Computed values

1. SmPd2Ge2 [I4/mmm]: r2SCAN SC gap with 4f magnetism ignored 0.13 meV, London penetration depth in the absence of 4f moments 44 nm, superconducting ξ with 4f magnetism excluded 730 nm, phonon-enhanced Sommerfeld coefficient 7.8 mJ/(K² mol of formula units), density of states at the Fermi level for both spins 0.44 per eV per atom, ħω_p 5.5 eV
2. Ho2NiGe6 [Amm2]: r2SCAN SC gap with 4f magnetism ignored 0.13 meV, relative width of the SC gap distribution (4f moments ignored) 130 %, London penetration depth in the absence of 4f moments 59 nm, superconducting ξ with 4f magnetism excluded 840 nm, phonon-enhanced Sommerfeld coefficient 6.6 mJ/(K² mol of formula units), density of states at the Fermi level for both spins 0.21 per eV per atom
3. NdPtAl [Pnma]: r2SCAN SC gap with 4f magnetism ignored 0.23 meV, relative width of the SC gap distribution (4f moments ignored) 28 %, London penetration depth in the absence of 4f moments 76 nm, superconducting ξ with 4f magnetism excluded 220 nm, phonon-enhanced Sommerfeld coefficient 7.0 mJ/(K² mol of formula units), density of states at the Fermi level for both spins 0.62 per eV per atom
4. HoZn2 [Imma]: r2SCAN SC gap with 4f magnetism ignored 0.069 meV, London penetration depth in the absence of 4f moments 55 nm, superconducting ξ with 4f magnetism excluded 1100 nm, phonon-enhanced Sommerfeld coefficient 5.0 mJ/(K² mol of formula units), density of states at the Fermi level for both spins 0.49 per eV per atom, ħω_p 4.3 eV
5. Pr3TiSb5 [P63/mcm]: r2SCAN SC gap with 4f magnetism ignored 0.052 meV, London penetration depth in the absence of 4f moments 73 nm, superconducting ξ with 4f magnetism excluded 1500 nm, phonon-enhanced Sommerfeld coefficient 11 mJ/(K² mol of formula units), density of states at the Fermi level for both spins 0.38 per eV per atom, ħω_p 3.3 eV
6. Ho4Rh7Ge6 [Im-3m]: r2SCAN SC gap with 4f magnetism ignored 0.018 meV, London penetration depth in the absence of 4f moments 80 nm, superconducting ξ with 4f magnetism excluded 2700 nm, phonon-enhanced Sommerfeld coefficient 30 mJ/(K² mol of formula units), density of states at the Fermi level for both spins 0.54 per eV per atom, ħω_p 2.9 eV
7. DyPdGa [Pnma]: r2SCAN SC gap with 4f magnetism ignored 0.17 meV, relative width of the SC gap distribution (4f moments ignored) 32 %, London penetration depth in the absence of 4f moments 63 nm, superconducting ξ with 4f magnetism excluded 380 nm, phonon-enhanced Sommerfeld coefficient 5.7 mJ/(K² mol of formula units), density of states at the Fermi level for both spins 0.52 per eV per atom
8. ErPdAl [P-62m]: r2SCAN SC gap with 4f magnetism ignored 0.10 meV, London penetration depth in the absence of 4f moments 53 nm, superconducting ξ with 4f magnetism excluded 690 nm, phonon-enhanced Sommerfeld coefficient 6.3 mJ/(K² mol of formula units), density of states at the Fermi level for both spins 0.60 per eV per atom, ħω_p 4.5 eV
9. Er2Rh3Si [R-3m]: r2SCAN SC gap with 4f magnetism ignored 0.13 meV, relative width of the SC gap distribution (4f moments ignored) 78 %, London penetration depth in the absence of 4f moments 53 nm, superconducting ξ with 4f magnetism excluded 560 nm, phonon-enhanced Sommerfeld coefficient 10 mJ/(K² mol of formula units), density of states at the Fermi level for both spins 0.49 per eV per atom
10. NdIrIn2 [Cmcm]: r2SCAN SC gap with 4f magnetism ignored 0.14 meV, London penetration depth in the absence of 4f moments 61 nm, superconducting ξ with 4f magnetism excluded 490 nm, phonon-enhanced Sommerfeld coefficient 8.7 mJ/(K² mol of formula units), density of states at the Fermi level for both spins 0.60 per eV per atom, ħω_p 4.0 eV
11. TbCd3 [P63/mmc]: r2SCAN SC gap with 4f magnetism ignored 0.030 meV, London penetration depth in the absence of 4f moments 54 nm, superconducting ξ with 4f magnetism excluded 2900 nm, phonon-enhanced Sommerfeld coefficient 6.3 mJ/(K² mol of formula units), density of states at the Fermi level for both spins 0.47 per eV per atom, ħω_p 4.3 eV
12. TmPdIn [P-62m]: r2SCAN SC gap with 4f magnetism ignored 0.27 meV, relative width of the SC gap distribution (4f moments ignored) 41 %, London penetration depth in the absence of 4f moments 63 nm, superconducting ξ with 4f magnetism excluded 200 nm, phonon-enhanced Sommerfeld coefficient 8.5 mJ/(K² mol of formula units), density of states at the Fermi level for both spins 0.74 per eV per atom